Computed values

1. Al6P5Sb (space group C2), (100) surface, 17.7 Å film: BEEF-vdW ionization potential 5.57 eV
2. YO2 (space group C2/m), (010) surface, 9.3 Å film: DFT (LDA) ionization potential 4.20 eV
3. Sr2AlGeP (space group P21/m), (010) surface, 4.2 Å film: DFT-PBEsol ionization potential 2.59 eV
4. Al4PAsSb2 (space group P3m1), (11-20) surface, 6.2 Å film: optB88-vdW ionization potential 5.22 eV
5. ordered Mg0.4Hg0.2Zn0.4Se (11-20) surface (space group R3m, rhombohedral), 6.2 Å thick: HSE03 ionization potential 6.11 eV
6. ordered InSe0.75S0.25 (space group P2/m, monoclinic), 2D form, N = 2 layers: HSE06+D3 ionization potential 6.26 eV
7. InGa4AsSb4 (space group R3m), (11-20) surface, 8.6 Å film: BEEF-vdW ionization potential 4.86 eV
8. MgZrN2, slab cut parallel to the (001) plane, ~11 Å slab cut parallel to {11-20} of the hexagonal parent structure, with Ca occupying the outermost Mg sites: SCAN+rVV10 ionization potential 3.15 eV
9. CaGeO3 (space group R-3), (11-20) surface, 10.3 Å film: DFT-PBEsol ionization potential 6.28 eV
10. ordered Cd0.25Zn0.75Te (010) surface (space group Cm, monoclinic), 6.5 Å thick: HISS+SOC ionization potential 5.84 eV
11. ordered In0.5Ga0.5S0.5Se0.5 (space group Cm, monoclinic), 2D form, 1-layer-thick film: r²SCAN+D4 (remark: doubtful) ionization potential 5.72 eV
12. barium cobaltite (100) surface (space group Cmcm, orthorhombic), 5.7 Å thick: HSEsol (remark: doubtful: this k-mesh is coarse for a metal) ionization potential 5.06 eV